First-principles data

[HSE06] CsP5 in Pmc21, orthorhombic: theoretical band gap = 2.12 eV
[HSE06] Cs2AgRuCl6 in P-3m1, trigonal: theoretical band gap = 1.70 eV
[r²SCAN] GaAl2C in R-3m, rhombohedral: theoretical band gap = 0.00 eV
[HSE06] CsAg2RuBr8 in P-1, triclinic: theoretical band gap = 0.40 eV
[r²SCAN+rVV10] Na2SrThCl8 in P2/m: theoretical band gap = 4.07 eV
[HSE06] Ba2BiCuO6 in I4/mmm, tetragonal: theoretical band gap = 0.86 eV
[r²SCAN] Sc4Ta2Ga3N3 in C2/c, monoclinic: theoretical band gap = 0.00 eV
[HSE06] Tl3PaU3S8 in R-3m, rhombohedral: theoretical band gap = 0.63 eV